Calculated properties

zirconium gallium antimonide (Zr6GaSb2) (#189) by optB86b-vdW -> electronic density of states near the Fermi level (within about 0.4 eV) 0.514 states/eV per atom
ZrTiSiGe (Pm) by BEEF-vdW (remark: doubtful: the average over energy may be far from the value at the Fermi level itself, and can even change the other way) -> electronic density of states near the Fermi level (within about 0.4 eV) 0.451 states/eV per atom
barium gold antimonide (Ba2AuSb) (#123), strontium substituting for barium (Sr_Ba), 6.25% Sr doping by HSE06 -> electronic density of states near the Fermi level (within about 0.4 eV) 0.271 states/eV per atom
zirconium iron phosphide (ZrFe6P4) (#187), neutral vacancy on the iron sublattice (V_Fe) (4-fold site), 33 atoms per supercell by LDA -> electronic density of states near the Fermi level (within about 0.4 eV) 0.820 states/eV per atom
SnY4N2S (#187), selenium substituting for sulfur (Se_S), substituted fraction x = 1/4 by PBEsol -> electronic density of states near the Fermi level (within about 0.4 eV) 0.322 states/eV per atom
CaAgGa4 intermetallic (#12) by LDA -> electronic density of states near the Fermi level (within about 0.4 eV) 0.353 states/eV per atom
hafnium rhodium germanide (HfRhGe) (#157), zinc substituting for germanium (Zn_Ge) (next to 3 Hf and 6 Rh), substituted fraction x = 1/9 by rVV10 -> electronic density of states near the Fermi level (within about 0.4 eV) 0.583 states/eV per atom
Be17Zr2 (R-3m), neutral Zr vacancy, 38-atom cell by r2SCAN+SOC -> electronic density of states near the Fermi level (within about 0.4 eV) 0.170 states/eV per atom
MgY3N (Pm-3m), neutral N vacancy, 40-atom cell by HSE06 -> electronic density of states near the Fermi level (within about 0.4 eV) 0.670 states/eV per atom
Pt2VSe4Te2 (#12) by HSE06+D3(BJ) -> electronic density of states near the Fermi level (within about 0.4 eV) 0.217 states/eV per atom, spin polarisation near the Fermi level 8.44 %, maximum site-projected spin moment 1.879 μB
Hf2Ti2Al3 intermetallic (#65) by r2SCAN -> electronic density of states near the Fermi level (within about 0.4 eV) 0.542 states/eV per atom
Ti3Ni13 (P-6m2), Co substituting for Ni (next to 8 Ni and 4 Ti), 1 in 39 by optPBE-vdW -> electronic density of states near the Fermi level (within about 0.4 eV) 1.095 states/eV per atom, spin polarisation near the Fermi level -18.67 %, total magnetic moment per cell 5.942 μB, maximum site-projected spin moment 0.563 μB